Calculated properties

According to r2SCAN+rVV10, Ba3Ta2Se9 (P21/c) has a mean atoms-in-molecules (AIM) basin volume for Ba of 27.5 Å^3, a mean atoms-in-molecules (AIM) basin volume for Ta of 13.6 Å^3 and a mean atoms-in-molecules (AIM) basin volume for Se of 32.1 Å^3.
According to DFT-r2SCAN, Mn2Pt3Cu3 (Pmmm, no. 47) has a mean atoms-in-molecules (AIM) basin volume for Mn of 10.1 Å^3, a mean atoms-in-molecules (AIM) basin volume for Pt of 18.4 Å^3 and a mean atoms-in-molecules (AIM) basin volume for Cu of 11.5 Å^3.
According to DFT-r2SCAN, La2Ni3CuSb4 (P-4m2) has a mean atoms-in-molecules (AIM) basin volume for La of 22.4 Å^3, a mean atoms-in-molecules (AIM) basin volume for Ni of 15.4 Å^3, a mean atoms-in-molecules (AIM) basin volume for Cu of 15.1 Å^3 and a mean atoms-in-molecules (AIM) basin volume for Sb of 24.8 Å^3.
At the r2SCAN+rVV10 level, C3H8N10O4 (P-1, no. 2) shows a mean atoms-in-molecules (AIM) basin volume for C of 6.3 Å^3, a mean atoms-in-molecules (AIM) basin volume for H of 3.1 Å^3, a mean atoms-in-molecules (AIM) basin volume for O of 14.7 Å^3 and a mean atoms-in-molecules (AIM) basin volume for N of 12.3 Å^3.